Simulation summary

formula  space group  theory  magnitude of e²qQ/h at the Mn site [MHz]  highest nuclear quadrupole resonance frequency of manganese [MHz]  electric field gradient V_zz at S [×10²¹ V/m²]  asymmetry parameter of the electric field gradient at S  magnitude of e²qQ/h at the S site [MHz]  highest nuclear quadrupole resonance frequency of sulfur [MHz]
Ba1 Mn1 O8 S2  #12  r2SCAN+U  18.0  5.32  -0.65  0.38  1.10  0.561